Simulation summary

crystal & symmetry & case & functional & remark & result & expt. \\
\hline
Ni2Zn3Ge & Fd-3m & Pt substituting for Ni, 1 in 8 & HSE06 & - & mean density of states in a window of roughly ±0.4 eV centred on E$_{F}$ 0.258 states/eV per atom & - \\
HfCoSi & P4/nmm & Ni on the Co site, sublattice concentration 1/8 & LDA & doubtful: it includes the strain energy of another functional's geometry & substitution energy 0.07 eV & - \\
L12 UIr$_{3}$ & - & (111) surface plane, film 4.6 angstroms in thickness & HSEsol & - & calculated band gap E$_{g}$ 0.00 eV & bulk UIr3 (AuCu3 type, Pm-3m): band gap = 0 eV (a metal, no gap) \\
Cd$_{6}$Sn$_{2}$S$_{4}$TeSe$_{3}$ & Fmm2 & - & PBEsol & - & mean density of states in a window of roughly ±0.4 eV centred on E$_{F}$ 0.143 states/eV per atom; E$_{mix}$ (ref. Cd$_{3}$SnS$_{2}$Se$_{2}$ and Cd$_{3}$SnS$_{2}$Te$_{2}$, both Pmm2) 2.078 meV/atom & - \\